Calculated properties

## Cs2PtCl4 (cesium tetrachloroplatinate) in P4/mmm, at 300 K
r2SCAN+rVV10 results
lattice thermal conductivity along the a axis: 0.75 W m⁻¹ K⁻¹
κ_ph ∥ b: 0.75 W m⁻¹ K⁻¹
lattice part of the thermal conductivity along c: 0.96 W m⁻¹ K⁻¹